## 14H polytype of lead diiodide, two-dimensional structure, 4-layer
r2SCAN+rVV10 results
electron affinity: 3.8 eV

## Pb₄SSe₂Te(11-20) surface (R3m), 10.8 Å thick film
r2SCAN results
electron affinity: 3.8 eV

## In₃GaP₂Sb₂(11-20) surface (R3m), 10.8 Å thick film
vdW-DF2 results
electron affinity: 4.5 eV

## Be₂ZnTe₃(010) surface (Cc), 18.3 Å thick film
PBEsol+D3(BJ) results
electron affinity: 3.5 eV